DFT results

With PBE+U+D3(BJ)-ATM, we obtain for ScCu2AlO4 in P-3m1 a theoretical minimum direct energy gap of 2.945 eV. With HSE06, we obtain for Pb₂ZrHfO₆ in Amm2 a theoretical minimum direct energy gap of 3.983 eV. With HSE06@PBE, we obtain for HfSiO4 in C2/m a theoretical minimum direct energy gap of 6.795 eV. With HSE06@PBE, we obtain for kalsilite KAlSiO₄ in P31c (-1% (0001) biaxial strain) a theoretical minimum direct energy gap of 6.399 eV.